{"compound": "PdHfO3", "space_group": "R-3", "system": "(11-20) surface, 8.2 Å film", "method": "DFT (PBEsol)", "remark": "doubtful: the cells may differ in a second way, such as a distortion that only some of them made, so their differences needn't come from the stated change", "VBM depth below vacuum [eV]": 5.9}
{"compound": "ZrMoS4", "space_group": "P-6m2, No. 187", "system": "Bi substitutional on Mo (Bi_{Mo}), 1 of 4 replaced", "method": "DFT (PBEsol)", "remark": "doubtful: it includes the strain energy of another functional's geometry", "substitution energy [eV]": 3.9}
{"compound": "Au3MgZn2", "space_group": "P-3m1, No. 164", "method": "DFT (PBE)", "DOS within ~0.4 eV of EF [states/eV per atom]": 0.236}
{"compound": "silicon dicarbide (SiC2)", "space_group": "P-3m1, No. 164", "method": "DFT (PBEsol)", "cell parameter a [Å]": 2.913, "c [Å]": 7.422, "crystal density [g/cm3]": 3.173, "average distance from each atom to its closest neighbor [Å]": 1.632, "shortest interatomic distance [Å]": 1.533}
{"compound": "platinum ditelluride (PtTe2)", "system": "P substitutional on Te (P_{Te}) in a sheet, P doping level: 12.5%", "method": "DFT (r2SCAN)", "remark": "doubtful", "E_vac − E_CBM [eV]": 4.7}
{"compound": "(010) LiCoF4 surface", "space_group": "P21/c, No. 14", "system": "7.2 Å thick layer", "method": "hybrid DFT (HSE06)", "remark": "not the ground state", "E_vac − E_CBM [eV]": 6.6}
{"compound": "(10-10) hcp platinum surface", "space_group": "P63/mmc, No. 194", "system": "4.8 Å thick layer", "method": "DFT (PBE)", "DOS within ~0.4 eV of EF [states/eV per atom]": 1.620}
{"compound": "SnPt2Se6", "space_group": "C2/m", "method": "r2SCAN+rVV10", "remark": "doubtful", "DOS within ~0.2 eV of EF [states/eV per atom]": 0.089}